DFT results

Crystal; Case; Method; Remark; Result
pristine (001) facet of C54-type TiSi2; "surface Ti atom (bonded to 6 Si, and to O of the adsorbate; level with the adsorbate-free surface's top heavy atom) beside adsorbed atomic O, coverage 0.64 per nm²"; PBEsol ΔSCF on r²SCAN+rVV10 geometries; "its lab check passed, but had no case like this; the thin slab distorts; the surface is metastable, as it has a lower form; its calibration, in a metal, may not carry over"; Ti 2p3/2 core-electron binding energy (CEBE) from E_F on a scale anchored to one measured line 454.08 eV
bare TiN(100); "surface Ti atom (bonded to 5 N, and to N of the adsorbate; 0.1 Å above the adsorbate-free surface's top heavy atom) beside intact adsorbed pyridine, coverage 0.86 per nm²"; PBEsol ΔSCF on r²SCAN+rVV10 geometries; "its lab check passed, but had no case like this; its calibration, in a metal, may not carry over"; Ti 2p3/2 core-electron binding energy (CEBE) from E_F on a scale anchored to one measured line 455.05 eV
monoclinic HfO2(001) between TiN(111) electrodes; "Ti atom (bonded to 6 N at 2.09 to 2.19 Å; 2.3 Å into the electrode from the electrode's outer plane) in a stack"; r²SCAN ΔSCF; "atoms' shifts narrowly missed their lab check; one small model of the interface"; "BE(Ti 2p3/2) from the Fermi level after calibration against a single measured line 455.19 eV; Ti 2p chemical shift from the mean binding energy in the electrode interior -0.01 eV"
hydroxylated anatase TiO2(001) slab with 4.7 terminally bound OH per nm² of surface; "surface Ti atom (bonded to 6 O; 1.5 Å below the adsorbate-free surface's top heavy atom) beside the adsorbed product of the step O-TiCl3* + H2O → O-TiCl2(OH)* + HCl (earlier: TiCl4 binds at O-H and loses Cl as HCl), coverage 0.78 per nm²"; HSE06 ΔSCF on r²SCAN+rVV10 geometries; "its lab check passed, but had no case like this; the real surface's full reconstruction is left out; its calibration, in a metal, may not carry over; the product may have lower forms; less sure for a transition metal in a compound"; Ti 2p3/2 binding energy (referenced to the vacuum level of the adsorbate-free surface, calibrated to one measured line) 463.93 eV